Formula; Space group; System; Functional; Remark; Result
trigonal CsFeMo2O8; P-3, no. 147; neutral O vacancy (4-fold site), 36-site supercell; PBEsol; "not the ground state; doubtful"; net spin magnetization integrated over the cell 13 Bohr magnetons
hexagonal Ti2MoC2Si; P63mc, no. 186; neutral C vacancy (next to 6 Ti), 48-atom supercell, referenced to the pure elements; HSE06; doubtful: it includes the strain energy of another functional's geometry; E_f 2.2 eV
tetragonal MgPtAl5; P4/mmm, no. 123; neutral Al vacancy (12-fold site), 28-site supercell; HISS; -; mean density of states in a window of roughly ±0.4 eV centred on EF 0.296 states/eV per atom
tetragonal CaLa2As2; P4/mbm, no. 127; (100) facet, thickness t = 8.0 Å; PET-OMat-S (machine-learned potential); -; E_surf 1.0 J m-2
orthorhombic Mg2Cd2ZnS5; Imm2, no. 44; -; HSE12s+SOC; -; "calculated Eg (direct) 3.144 eV; hole effective mass (harmonic mean over directions) 0.607 mₑ"
orthorhombic Ti5NbAl6; Immm, no. 71; neutral O at an interstitial site, 36-site supercell; r2SCAN; -; max. displacement of host atoms 0.242 Å
monoclinic Sc4Al3N7; Cm, no. 8; neutral Al vacancy (site 3 of 3), 42-atom supercell, referenced to the pure elements; r2SCAN; -; E_f 7.8 eV
tetragonal HfGaAl2; I4/mmm, no. 139; -; HSE12s; -; mean density of states in a window of roughly ±0.4 eV centred on EF 0.252 states/eV per atom
Sr5Cu2O8; I4/mmm; Ca substituting for Sr (site 2 of 2), 1 in 15; OFR2; doubtful: it includes the strain energy of another functional's geometry; substitution energy E_sub -0.2 eV
TlNiGaF6; P312; (11-20) surface, 10.4 Å film; HSE06; -; magnetic moment per atom 0.2 μB/atom
tetragonal Ti2Pt2NiCuAl2; P-4m2, no. 115; Cu-site Zn, 1-in-4 replacement; HSE06; -; substitution energy E_sub 0.2 eV
tetragonal Ba2InO3F; P4/nmm, no. 129; -; r2SCAN; -; atomic volume 17 Å3/atom